First-principles data

With GGA-PBEsol, we obtain for SrRuN<sub>3</sub> (space group Cmcm) an electronic DOS in a window of about ±0.2 eV centered on the Fermi energy of 0.371 states/eV per atom. With LDA, we obtain for ordered Si<sub>0.5</sub>Sn<sub>0.5</sub> (space group P3m1) (remark: doubtful) an electron effective mass of 0.24 m₀.